- MgZnGaSbN4 (space group Pc): HSE06 theoretical minimum direct band gap 2.23 eV
- Ta3Ga2C2 (space group R-3m): r2SCAN magnetic moment 0.00 μB per atom
- SrMo4Re2Se8 (space group P-1), neutral selenium monovacancy (V_Se): r2SCAN vacancy-induced change in total magnetic moment 0.00 Bohr magnetons
- Ba3PO2N2H (space group P21/c): r2SCAN magnetic moment 0.00 μB per atom
- LiV6Cu7 (space group C2/m), (001)-oriented surface: r2SCAN E_vac − EF 3.24 eV
- ZnBeTe2 (space group Pmn21), (160)-oriented surface: r2SCAN surface energy per unit area 0.30 J m⁻²
- Ni3In2Sb (space group P6/mmm): r2SCAN atomic volume 17.1 A^3/atom
- BaLa2O4 (space group Pnma), (001) surface: r2SCAN VBM depth below vacuum (semi-local functional) 4.78 eV, electron affinity (semilocal DFT) 1.19 eV
- CdF2·H2O (space group P21): r²SCAN+rVV10 atomic volume 10.2 A^3/atom
- ordered Sr0.5Ca0.5S (space group R-3m): r²SCAN+rVV10 G 39 GPa, E-modulus 96 GPa
- Ga7P7H3Cl3 (space group C2/m), (001)-oriented surface: band alignment in G0W0 (on r²SCAN's bands) G0W0 ionization potential 8.17 eV, electron affinity χ of the lowest-energy surface from G_0W_0 5.29 eV
- LaB5C3NH3 (space group Cm): HSE06 formation energy per atom -0.44 eV atom⁻¹